Simulation summary

crystal & case & method & remark & r(C-O) [Å] & r(C-Ni) [Å] & height along the surface normal, measured from the adsorbate-free slab's topmost heavy atom [Å] \\
\hline
bare W(110) & C atom (in C3NiO3; bonded to O and Ni) of the adsorbed product of the step Ni(CO)4 → Ni(CO)3* + CO*, coverage 0.88 per nm² & r²SCAN+rVV10 & the product may have lower forms & 1.14 & 1.78 & 3.6 \\